r2SCAN meta-GGA run on Co4Pt23 (P-31m) (remark: the magnetic order is undecided) finished: largest atomic moment = 2.26 μB, magnetisation = 0.00 T, size of the spin polarisation at Fermi level = 0.00 %, lead of parallel spins over the best other order = -2 meV per magnetic atom
r2SCAN meta-GGA run on quadruple perovskite NaCu3Ru4O12, neutral missing O atom finished: change of the net moment by a vacancy = 0.00 μB
r2SCAN+U+rVV10 run on T-phase bismuth iron oxide finished: net moment = 0.00 μB per atom [experiment: BiFeO3 (perovskite): saturation moment per atom 0.01 μB (in a saturating field, 5 K, weak ferromagnetism of canted antiferromagnet, epitaxial film, SQUID magnetometry)]
r2SCAN meta-GGA run on HfZr2C3 (Immm, #71) finished: bulk modulus = 236 GPa
r2SCAN meta-GGA run on V3Mn5Si16 (C2/m), (10-2) surface finished: surface energy = 1.64 J/m²
r2SCAN+rVV10, averaged at 300 K run on InGeAsO6 (P312, #149) finished: mean hole mass = 4.42 mₑ
r2SCAN+rVV10 run on Ge20Sb3I4 (Pm-3n, #223) finished: bulk modulus = 66 GPa
DFT (PBEsol) run on Pd16BeBi7 (P-1) finished: bulk modulus = 127 GPa
r2SCAN meta-GGA run on LaHfN2 (R-3m, #166) finished: surface energy of the lowest termination of the easiest face = 1.10 J/m², work function of the lowest termination of the easiest face = 1.71 eV
r2SCAN meta-GGA run on aluminium monotelluride (P-3m1, #164) finished: electronic permittivity by r2SCAN = 7.08
r2SCAN+rVV10 run on Pd7PtIn2Al2 (Pmm2, #25) finished: energy of formation = -0.70 eV per atom
HSEsol run on Ti16Ge8O47Te (P1, #1) finished: net moment = 0.00 μB per atom
r2SCAN meta-GGA run on La3MnSi5 (Fdd2), neutral Mn vacancy, Mn-rich finished: defect formation energy = 0.19 eV
HSEsol run on Sr2ScO2(BO3) (Ima2, #46) finished: volume = 12.4 Å³ per atom
HSE06 hybrid DFT run on MgCd3S4 (Pmn21) finished: calculated least direct gap = 2.79 eV, calculated band gap with spin-orbit coupling = 2.77 eV
G0W0 from r2SCAN run on LiBaAl3N4 (I4_1/a, #88) finished: calculated excess of the least direct gap over the band gap by G0W0, before the exciton = 0.16 eV
r2SCAN meta-GGA run on Pt5AlSi (113) (P4/mmm, #123) finished: work function = 5.23 eV
r2SCAN+rVV10 run on ThAl4C4 (I4/m), (110) surface finished: surface energy = 2.00 J/m²
r2SCAN+rVV10 run on Ca4GeSiO8 (P21/m) finished: bulk modulus = 99 GPa
r2SCAN meta-GGA run on HfTiPb2 (I4/mmm, #139) finished: energy of formation = 0.08 eV per atom
r2SCAN meta-GGA run on Cs6K6Ge8Ta6Si4O45 (P3, #143) finished: energy of formation = -2.46 eV per atom
r2SCAN+rVV10 run on alpha-silver antimony disulfide (C2/c, #15) finished: shear modulus = 12 GPa, Young's modulus = 31 GPa
a calculation of effective masses (r2SCAN on HSE06's structure, without spin-orbit coupling) run on 9R-carborundum finished: density-of-states mass of the electrons = 0.94 mₑ, density-of-states mass of the holes = 2.17 mₑ, mean hole mass = 1.09 mₑ, electrons' least distance to the next band, among the states near their edge = 1.04 eV, electron mass in the lightest direction = 0.33 mₑ, electron mass in the heaviest direction = 0.50 mₑ [experiment: SiC (6H, P63mc): hole mass 1 m_e (p-type, Hall measurements); SiC (alpha, wurtzite, P63mc): electron mass 0.6 m_e (300 K)]
r2SCAN meta-GGA run on Ti5Ta2Si2N10 (R-3m, #166) finished: density = 6.89 g/cm³, energy above competing phases = 54 meV/atom, cohesive energy = 6.67 eV/atom, states at Fermi level = 0.36 per eV per atom